Simulation summary

1. ZrSnS<sub>2</sub>Se<sub>2</sub> in P2/m: PBE+D3(BJ) (remark: doubtful) D(E) averaged from about 0.2 eV below to about 0.2 eV above E<sub>F</sub> 0.150 states/eV per atom
2. C40 vanadium disilicide, (0001) slab, 10.5-Å-thick slab: PBEsol D(E) averaged from about 0.2 eV below to about 0.2 eV above E<sub>F</sub> 0.663 states/eV per atom, spin polarization around the Fermi energy -6.42 %, maximum site-projected spin moment 0.877 μ_B
3. body-centered cubic columbium: rev-vdW-DF2 D(E) averaged from about 0.2 eV below to about 0.2 eV above E<sub>F</sub> 1.440 states/eV per atom, average Fermi velocity 5.881 10⁵ m/s
4. NbWS<sub>2</sub>Se<sub>2</sub> in Cm: r2SCAN D(E) averaged from about 0.2 eV below to about 0.2 eV above E<sub>F</sub> 0.449 states/eV per atom
5. Ti<sub>2</sub>AlSi<sub>3</sub> (titanium aluminum silicide) in Amm2, (010) slab, 5.4-Å-thick slab: PBE D(E) averaged from about 0.2 eV below to about 0.2 eV above E<sub>F</sub> 0.952 states/eV per atom
6. MoReS<sub>4</sub> (molybdenum rhenium sulfide) in Cm, freestanding sheet, 2 monolayers: r2SCAN+rVV10 D(E) averaged from about 0.2 eV below to about 0.2 eV above E<sub>F</sub> 0.445 states/eV per atom
7. TaMo<sub>3</sub>N<sub>4</sub> (tantalum molybdenum nitride), (10-10)-cut slab, ~7 Å thick: PBEsol D(E) averaged from about 0.2 eV below to about 0.2 eV above E<sub>F</sub> 0.566 states/eV per atom
8. CsCl-type LuAu, (110) slab, 14.8-Å-thick slab: LDA (VWN) (remark: doubtful) D(E) averaged from about 0.2 eV below to about 0.2 eV above E<sub>F</sub> 0.663 states/eV per atom
9. intermetallic AgCoAl in I4mm, (100) slab, 7.2-Å-thick slab: r2SCAN D(E) averaged from about 0.2 eV below to about 0.2 eV above E<sub>F</sub> 0.808 states/eV per atom
10. intermetallic TaNbRu<sub>2</sub> in P4/mmm: rVV10 D(E) averaged from about 0.2 eV below to about 0.2 eV above E<sub>F</sub> 0.858 states/eV per atom, average Fermi velocity 4.049 10⁵ m/s
11. hafnium(III) nitride in P6<sub>3</sub>/mmc, (10-10) slab, 10.8-Å-thick slab: PBEsol D(E) averaged from about 0.2 eV below to about 0.2 eV above E<sub>F</sub> 0.375 states/eV per atom
12. HfNbCN in R3m: PBEsol D(E) averaged from about 0.2 eV below to about 0.2 eV above E<sub>F</sub> 0.325 states/eV per atom, average Fermi velocity 6.775 10⁵ m/s
13. GdScSi<sub>2</sub> (gadolinium scandium silicide) in Amm2, (110) slab, 8.4-Å-thick slab: r2SCAN D(E) averaged from about 0.2 eV below to about 0.2 eV above E<sub>F</sub> 0.631 states/eV per atom, spin polarization around the Fermi energy 9.17 %, maximum site-projected spin moment 7.137 μ_B
14. CoCuSi2 in Pmn21, (100) surface, 8.5 Å film: PBEsol D(E) averaged from about 0.2 eV below to about 0.2 eV above E<sub>F</sub> 0.442 states/eV per atom
15. hcp Cu in P63/mmc, (10-11) surface, 3.9 Å film: PBEsol+D3(BJ) D(E) averaged from about 0.2 eV below to about 0.2 eV above E<sub>F</sub> 0.357 states/eV per atom
16. NiCoPtAl3 in P4mm, (110) surface, 8.1 Å film: PBE D(E) averaged from about 0.2 eV below to about 0.2 eV above E<sub>F</sub> 0.518 states/eV per atom